| formula | symmetry | method | remark | incompressibility [GPa] |
|---|---|---|---|---|
| Ti3ZrC2As2 | P3m1 | PBEsol | - | 177 |
| As2 Ba1 | C2/c | PBEsol | - | 47 |
| ordered Mo₂Sn₀.₅Ge₀.₅C | P6̄m2 | PBEsol | - | 215 |
| La1 Mg2 O2 Sc3 Zr2 | Fmmm | PBEsol | - | 93 |
| ordered Ba₀.₅Sr₀.₅Zn₀.₅Cd₁.₅AlSi | P1 | PET-OMAD-S (machine-learned potential) | - | 56 |
| Pd1 Ti2 Zn1 | I4/mmm | PBEsol | - | 142 |
| Cs2 K2 Sb2 Zn1 | R3̄m | LDA | - | 16 |
| Ag5 Cu3 | P4/mmm | EAM (force field) | - | 116 |
| TaNbCu3In3 | P4mm | PET-OMAD-S (machine-learned potential) | - | 122 |
| Fe1 Mn1 Sn1 Ta1 | F4̄3m | optPBE-vdW | - | 204 |
| Co4 Pt5 | I4/mmm | MACE-MPA-0 (machine-learned potential) | - | 243 |
| CrCo3Ni | Cm | PBEsol | doubtful | 235 |
| HfTiIr6 | Fm-3m | PET-MAD-S 1.6 (machine-learned potential) | - | 255 |
| ordered AlP₀.₈₇₅As₀.₁₂₅ | F4̄3m | PET-MAD-S 1.6+D3(BJ) (machine-learned potential) | - | 81 |
| Pt1 Rh1 Y1 | Imma | PBEsol | - | 179 |
| Cs4Na2PAs | P-6m2 | PBEsol | - | 11 |
| Au1 In2 Pd2 Sb1 | R3̄m | PBEsol | - | 108 |
| MnCo4Tl2In | Pmmm | SevenNet-l3i5 (machine-learned potential) | doubtful: it relaxed to a cell whose proportions differ from the given one's by over 8% | 97 |
| ordered Mg₀.₁₂₅Cd₀.₅Hg₀.₃₇₅S | P3m1 | PET-MAD-S 1.6+D3(BJ) (machine-learned potential) | - | 60 |
| As1 Ga3 P1 Sb1 | C222₁ | PBEsol | - | 67 |
| Au1 Ba1 Na1 Te2 | P2/c | optPBE-vdW | - | 24 |
| Cu1 Pt4 | I4/m | MACE-MPA-0 (machine-learned potential) | - | 227 |
| ordered SnS₀.₂Se₀.₄Te₀.₄ | R3m | PET-OMAD-S (machine-learned potential) | - | 48 |
| Al1 Cu1 | Pmmn | PET-OMAD-S (machine-learned potential) | - | 113 |